{"formula": "Sr2Mg2ZnCu3Si4", "sg": "Cm", "xc": "WC", "volume [Å³/atom]": 18.3}
{"formula": "rhombohedral MgGaInO4", "sg": "R3m", "xc": "optB88-vdW", "electron effective mass [m_e]": 0.23}